Simulation summary

- LaInAl2N4 in I-4, on the lattice of YInAl2N4: DD-r²SCANH calculated band gap 2.60 eV
- HgIn4Sb4S in R3m, -1% uniaxial strain along [1-100]: r2SCAN energy relative to the unstrained cell 0.506 meV/atom, uniaxial stress, positive in tension -0.501 GPa
- SnGe6S3Te4 in Cm: PET-MAD-S 1.6 (machine-learned potential) (remark: doubtful: it relaxed to a cell whose proportions differ from the given one's by over 8%) shear modulus (Hill average) 10.43 GPa, Young's modulus (Hill average) 26.36 GPa, Poisson's ratio (Hill average) 0.264, longitudinal speed of sound in a polycrystal 2.538 km/s, transverse speed of sound in a polycrystal 1.438 km/s, elastic Debye temperature 158.1 K
- orthorhombic Rb2AuBi in #63: PBEsol volume 38.2 Å³ per atom
- hexagonal KTlSi in #187: PET-MAD-S 1.6 (machine-learned potential) lowest optical phonon at the zone centre (negative if imaginary) 27.40 cm⁻¹
- orthorhombic FePtNi2B2 in #42: r2SCAN magnetic moment 0.45 μB per atom
- Ti3VC2Sb2 in P3m1: PBEsol bulk modulus 157 GPa
- cubic LuNi4In in #216: HSE06 (remark: without LO-TO splitting) highest zone-center phonon 311 cm⁻¹